formula	symmetry	system	observed	theory	remark	specific surface energy [J/m2]
Li3InGa	R3m	(11-20) surface, 6.9 Å film	-	PET-OMat-S (machine-learned potential)	-	0.64
tetragonal TaAs	I4_1md, tetragonal	(110) slab, slab thickness = 7.3 Å	-	r2SCAN meta-GGA	-	2.01
tetragonal GaIn2NAs2	I-4m2, tetragonal	(100) slab, slab thickness = 8.0 Å	-	SevenNet-l3i5 (machine-learned potential)	-	0.53
monoclinic ordered Hf0.5Ti0.5O2	P2_1/m, monoclinic	(010) slab, slab thickness = 5.5 Å	-	WC	doubtful: it includes the strain energy of another functional's geometry	1.16
trigonal TiCrSb2	P-3m1, trigonal	(11-20) slab, slab thickness = 6.1 Å	-	GGA-PBEsol	-	1.43
hexagonal NbReSi	P-62m, hexagonal	(10-10) slab, slab thickness = 5.9 Å	-	CHGNet 0.3.0 (machine-learned potential)	-	1.43
orthorhombic tridymite (SiO2)	C222_1, orthorhombic	(110) slab, slab thickness = 4.4 Å	SiO2 (amorphous): mean surface energy 0.259 J/m² (296 K, heat of solution)	MACE-MPA-0+D3(BJ) (machine-learned potential)	-	0.69
AlInGa4P4As2	Cm	(010) surface, 17.8 Å film	-	r2SCAN meta-GGA	doubtful: it includes the strain energy of another functional's geometry	0.86